Crystal & Case & Theory & Remark & Reaction energy of the ligand's uptake [eV] \\
\hline
CoCl2(10-14) & reaction Co* + en(g) → Co(en)* (en = ethylenediamine) at a top Co atom (originally bonded to 5 Cl), 1.49 nm² cell & rev-vdW-DF2//r2SCAN+rVV10 & not checked against measurements & -1.75 \\
(001)-oriented SnF₄ surface & reaction Sn(CH3)2* + F* + CH4(g) → Sn(CH3)3* + HF(g) at a top Sn atom (originally bonded to 6 F), surface unit cell of 1.65 nm² & HSE06-D3(BJ)//r2SCAN+rVV10 & not checked against measurements; a state may be metastable & 1.59 \\
(100)-oriented HfF₄ surface & reaction Hf(OCH3)* + F* + CH3OH(g) → Hf(OCH3)2* + HF(g) at a top Hf atom (originally bonded to 6 F), surface unit cell of 1.52 nm² & RPBE//r2SCAN+rVV10 & not checked against measurements; a state may be metastable & 0.53 \\
MgCl2(10-14) & reaction Mg(OCH3)* + Cl* + CH3OH(g) → Mg(OCH3)2* + HCl(g) at a top Mg atom (originally bonded to 5 Cl), 1.56 nm² cell & HSE06-D3(BJ)//r2SCAN+rVV10 & not checked against measurements & 0.39 \\
LaF3(0001) & reaction La(OiPr)* + F* + iPrOH(g) → La(OiPr)2* + HF(g) at a top La atom (originally bonded to 9 F), 1.33 nm² cell & ωB97M-V//r2SCAN+rVV10 & not checked against measurements & 0.34 \\
5-fold site on the ScF₃(100) surface & reaction ScI2* + F* + SiI4(g) → ScI3* + SiFI3(g) at a top Sc atom (originally bonded to 5 F), surface unit cell of 1.62 nm² & r2SCAN+rVV10 & not checked against measurements; a state may be metastable & 0.74 \\
amorphous AlF₃ (a-AlF₃) & reaction Al(CH3)* + F* + Al(CH3)3(g) → Al(CH3)2* + AlF(CH3)2(g) at a top Al atom (originally bonded to 5 F), surface unit cell of 1.39 nm² & r2SCAN+rVV10 & not checked against measurements; a state may be metastable; one site of one small amorphous model & 0.88 \\
clean m-HfO₂(1̄11) & reaction Hf* + HCOOH(g) → Hf(HCOO)* + H* (on O) at a top Hf atom (originally bonded to 6 O), surface unit cell of 1.31 nm² & ωB97M-V//r2SCAN+rVV10 & not checked against measurements & -3.02 \\